Computed values

r²SCAN+rVV10 with HSE06 band edges gives RuSe$_{2}$(100) with an InN(11-20) overlayer a valence band offset ΔE$_{v}$ (positive if lower in RuSe$_{2}$) of -0.308 eV and a conduction band offset ΔE$_{c}$ (positive if lower in RuSe$_{2}$) of -0.850 eV.

r²SCAN+rVV10 with HSE06 band edges gives I-42d MgGeAs2(110) on F-43m AlAs(110) a valence band offset ΔE$_{v}$ (positive if lower in AlAs) of 0.273 eV and a conduction band offset ΔE$_{c}$ (positive if lower in AlAs) of -0.194 eV.